Computed values

ordered Hf0.5Zr0.5O2 in Pc, No. 7, Ta replacing Hf next to Y replacing Zr, polar orthorhombic phase, Hf and Zr in alternate (001) planes, charge +1, spin 1/2, about C1 symmetry, nucleus: Ta with 7 O at 1.92 to 2.26 Å, part of the defect, 4.84 Å from the atom with the most spin | PBEsol on HSE06 geometries (remark: transition-metal guests' couplings missed their lab check; a lower, rearranged state exists; the isotropic part lacks core polarization) | axial component b of the ¹⁸¹Ta hyperfine tensor (A∥ = A_iso + 2b): 0.23 MHz
gas-phase electron-impact dissociative ionization e + TaF5(PH3) → TaF4(PH3)⁺ + F + 2e | CCSD(T)//ωB97X-D3(BJ) (remark: not checked against measurements) | minimum energy thermochemically required for the reaction at 0 K: 12.82 eV
non-crystalline In–Ga–Zn oxide with [In]:[Ga]:[Zn] = 2:1:3, Zn atom (bonded to 4 O at 1.88 to 2.03 Å), defect-free, quenched sample 4 | DFT (r2SCAN) (remark: such values missed their lab check; a learned potential made the glass) | ⁶⁷Zn NMR quadrupolar coupling parameter C_Q: -23.2 MHz | EFG asymmetry parameter η: 0.12
bare, siloxane-bridged (0001) surface of α-quartz SiO2, reaction WF6 → WF5* + F* (dissociative adsorption), 1.44 nm² cell | transition-state theory on rev-vdW-DF2//r2SCAN+rVV10 (remark: r2SCAN+rVV10 missed its lab check on barriers; may be largely strain) | log10(r/s⁻¹) per free site from the gas at 1 Torr and 100 °C: -31.7 | log10(r/s⁻¹) per free site from the gas at 1 Torr and 200 °C: -24.8 | log10(r/s⁻¹) per free site from the gas at 1 Torr and 300 °C: -20.3 | log10(r/s⁻¹) per free site from the gas at 1 Torr and 400 °C: -17.1 | lg(k/s⁻¹) for passage over the barrier from the adsorbed state at 100 °C: -23.1 | lg(k/s⁻¹) for passage over the barrier from the adsorbed state at 200 °C: -15.8
amorphous In-Zn oxide (In:Zn = 1:3), O atom (bonded to 1 In and 3 Zn; 3.50 Å from the defect) at interstitial H (charge +1; as a hydroxyl; nearest metals Zn at 2.4 Å, Zn at 2.5 Å, Zn at 2.7 Å, In at 2.8 Å and Zn at 3.0 Å) | LAK on r2SCAN geometries (remark: such values missed their lab check; a learned potential made the glass) | oxygen-17 quadrupolar coupling C_Q: -1.71 MHz
β-Si3N4(0001) with 6.0 NH2/nm² and 6.0 NH/nm², band of the rock of CH3 bonded to Si (mixed with the antisymmetric Si-C stretch of CH3 bonded to Si; the 3rd highest in wavenumber of 3 such; one mode per cell) at the reacting site after the step N-H* + SiMe3Cl → N-SiMe2Cl* + CH4, 1.5 nm² cell | HSE06-D3(BJ) (remark: not checked against measurements; the product may have lower forms) | IR intensity per cell with the field normal to the surface: 1.7 km/mol
monoclinic HfO2(001) hydroxylated to 7.6 bridged OH groups/nm², surface O atom (bonded to H, O and Hf; accepting an H bond from O; 0.8 Å above the adsorbate-free surface's top heavy atom) beside reacted XeF2 (split into Xe (with no bond to the surface) and 2 × F (on Hf)), coverage 0.95 per nm² | r2SCAN on r2SCAN+rVV10 geometries (remark: other products may be lower; less sure, as electrons probably drifted into a level that the hole pulls down) | Bader atomic charge q(O) in the core-hole final state, hole charge counted: -0.48 e
aqueous [Sn(HSO4)(H2O)4]⁺, roughly square pyramidal, singlet, ligand bound by 1 sulfuryl O, protonated at sulfuryl O; ligand, in any protonation state: sulfate | ωB97M-V/SMD//B3LYP-D4 with no outer waters | Sn partial atomic charge (IAO): 1.25 e | intrinsic atomic orbital charge on the hydrogen sulfate ligand: -0.83 e | IAO group charge averaged over the water ligands: 0.14 e | most positive IAO partial charge among the hydrogen atoms: 0.444 e
aqueous cleavage of the Si-Br bond of Si(SiH3)3-Br (a cluster model of silicon after a halogen's etch) by HO2⁻ (keeping its O-O bond), 3 further explicit waters, etchant at 1 mol/L, associative path | LC-ωPBE-D3(BJ)/SMD//B3LYP-D4 (remark: this method missed its lab check; the change with temperature is unreliable; rough, as its top isn't a saddle) | log10 k (Eyring, per bond, k in s⁻¹, 80 °C, 1 M etchant): 8.5
Al2La in Fd-3m, No. 227, C at an interstitial site next to a vacant La site | r2SCAN + defect scattering theory (remark: not checked against measurements; a host atom left its site as it relaxed) | residual resistivity per atomic percent in the dilute limit: 67.4 μΩ cm per at.%
an extra C atom in amorphous Ru80P20, mean over cells, without zero-point energy | PBEsol on rescaled r2SCAN geometries (remark: not checked against measurements; a learned potential made the glass) | dissolution energy at the most stable site, per atom, with diamond as reference: 0.41 eV
rock-salt MgO, Hg replacing Mg, net spin 1 μB at charge +1 and 0 μB at charge 0 | DD-r2SCAN (remark: such barriers missed their lab check, and real ones can be far lower) | classical hole capture barrier at charge 0 from the configuration coordinate diagram: 0.18 eV | hole capture barrier from Marcus theory (initial charge state 0): 0.11 eV
bixbyite In2O3 in Ia-3, Mg on In's site next to Mo on In's site, charge +1, spin 1/2, on the In site with 6 O at a mean 2.18 Å and the In site with 6 O at a mean 2.19 Å, about C1 symmetry, nucleus: O with 1 Mo at 1.94 Å and 3 In at 2.29 to 2.32 Å, 1.94 Å from the atom with the most spin | r2SCAN on HSE06 geometries (remark: in a test radical the isotropic part was over 25% off the all-electron value) | a_iso(¹⁷O): -8.61 MHz | ¹⁷O anisotropic HFCC A_aniso (A∥ = A_iso + 2A_aniso): -6.98 MHz
surface reaction SiClI_ads → SiCl_ads + I_ads on tetragonal MoSi2(110) terminated by both Mo and Si atoms | RPBE//rev-vdW-DF2 (remark: not checked against measurements) | ΔE of reaction with adsorbates at infinite separation: -0.39 eV
amorphous InGaZnO4 with a low mass density of 4.75 g cm⁻³, In atom (bonded to 5 O; 2.05 Å from the defect) at an O vacancy (charge 0; the missing O was bonded to 2 In and 1 Ga; nearest metals Ga at 1.4 Å, In at 2.0 Å, In at 2.0 Å, Ga at 3.1 Å and Zn at 3.1 Å) | HSE06 on r2SCAN geometries (remark: such values missed their lab check, which had only other elements; a learned potential made the glass) | C_Q(¹¹⁵In): 217 MHz
Zn2SnO4 (P4122) with Ta on 6.25% of the Sn sites (7.7×10²⁰ cm⁻³), periodic array of neutral dopants, at the undoped r2SCAN lattice, no spin-orbit coupling | TASK on r2SCAN geometries (remark: not checked against measurements) | mean energy of the Ta d level in the conduction band relative to the VBM: 4.62 eV | lower edge of the Ta d level in the conduction band relative to the VBM: 4.29 eV | high-energy edge of the tantalum d level in the conduction band, measured from the top of the valence band: 4.88 eV | electron filling of the tantalum d level resonant with the conduction band: 0.0 % | Ta contribution to the Ta d-derived level in the conduction band: 63 %
gaseous Cr(CO)4(OH2), name: aquatetracarbonylchromium | B2GP-PLYP-D3(BJ)//ωB97X-D3(BJ) (remark: not checked against measurements; the double hybrid and the other functionals disagree; spin-contaminated; an electronic state is unsure) | vertical electron affinity: -0.34 eV
the gas-phase protolysis SiH(N(CH3)2)(NH2)2 + NH3 → Si(N(CH3)2)(NH2)3 + H2 | transition-state theory with Eckart tunneling on CCSD(T)//ωB97X-D3(BJ) (remark: the same calculation in ωB97M-V missed its lab check on rates) | common logarithm of the high-pressure limiting rate coefficient in cm³ molecule⁻¹ s⁻¹ at 100 °C: -35.6 | common logarithm of the high-pressure limiting rate coefficient in cm³ molecule⁻¹ s⁻¹ at 200 °C: -31.2 | common logarithm of the high-pressure limiting rate coefficient in cm³ molecule⁻¹ s⁻¹ at 300 °C: -28.3 | common logarithm of the high-pressure limiting rate coefficient in cm³ molecule⁻¹ s⁻¹ at 400 °C: -26.1
TiB2 in P6/mmm, No. 191, migration of the F interstitial, in the fastest direction, within the (001) plane, under 1 bar of F2, as if the solution stayed dilute and no compound formed | RPBE + harmonic transition-state theory on rescaled r2SCAN geometries and vibrations (remark: not checked against measurements) | log₁₀ of the permeability Φ (atoms m⁻¹ s⁻¹) at 100 °C: -53.4 | log₁₀ of the permeability Φ (atoms m⁻¹ s⁻¹) at 400 °C: -21.6 | log₁₀ of the permeability Φ (atoms m⁻¹ s⁻¹) at 800 °C: -6.8
antipolar orthorhombic Pbca Hf0.5Zr0.5O2 with a gadolinium cation fraction of 12.5% and a compensating oxygen-vacancy concentration of 3.12% of O sites, clamped to the polar phase's (111) plane at +2% biaxial strain, in its own lowest orientation, one quasi-random Hf14Zr14Gd4O62 cell | DFT (r2SCAN) (remark: not checked against measurements; the polar phase is strongly distorted) | energy relative to the polar orthorhombic Pca2_1 film: -6.9 meV per formula unit
(100) surface of β-ZrF4 with one ZrF4 unit added, reaction ZrBr3* + F* + SiBr4(g) → ZrBr4* + SiFBr3(g) at the added Zr atom (originally bonded to 6 F), 1.54 nm² cell | RPBE//r2SCAN+rVV10 (remark: not checked against measurements; a state may be metastable) | ligand uptake energy (negative = exothermic): -0.39 eV
HF + Ga(OH)2(NHGaF(OH)(H2O))(H2O) → Ga(OH)2(NH2)(H2O) + GaF2(OH)(H2O) in aqueous solution, undissociated molecules at 1 mol/L in pure water, no explicit solvent | ωB97M-V/SMD//B3LYP-D4 (remark: checked against only a few measurements; the continuum hydrates HF too weakly) | ΔG_rxn at 25 °C: -39.4 kJ mol⁻¹ | reaction energy (electronic, no ZPE or thermal corrections): -25.8 kJ mol⁻¹
Al in Fm-3m, No. 225, vacancy-mediated Ti diffusion, on Al's site, paired with a vacancy of Al | PBEsol on r2SCAN geometries (remark: the same calculation in r2SCAN missed its lab check on differences between solutes) | diffusion activation energy at the equilibrium vacancy concentration: 2.17 eV | activation energy of diffusion at a fixed vacancy concentration: 1.48 eV
WSSe (S-W-Se upward) atop WSSe (Se-W-S upward), AbA AbA stacked, at +4% biaxial strain, sites lettered from the bottom, anions in capitals | r2SCAN+rVV10 (remark: not checked against measurements) | ΔE_tot w.r.t. AbA BcB stacking: 81.43 meV per unit cell | van der Waals gap (distance between facing atomic planes): 3.714 Å